DFT results

Na3LaPu2Se6 (#12) by r²SCAN+rVV10 => magnetization 0.36 T